Calculated properties

At the TASK level, a Ga vacancy with added 3 H near the interface of amorphous SiO2 on amorphous InGaZnO4 (model 2) (2.4 Å into the amorphous InGaZnO4 from interface 1) (remark: one site in one model; one charge is only metastable; the glass itself may hold the carrier; includes a wider rearrangement of the stack; the same calculation in HSE06 missed its lab check) shows a thermodynamic transition level ε(+1/0) relative to the valence band maximum of amorphous InGaZnO$_4$ of -0.92 eV.
At the hybrid DFT (HSE06) level, V_O with NH added, near the amorphous Al$_2$O$_3$/amorphous InGaZnO$_4$ interface (2.4 Å into the a-InGaZnO$_4$ from interface 1) (remark: one site in one model; a metastable level; this method missed its lab check) shows a thermodynamic transition level ε(+2/+1) relative to the valence band maximum of amorphous InGaZnO$_4$ of 1.35 eV.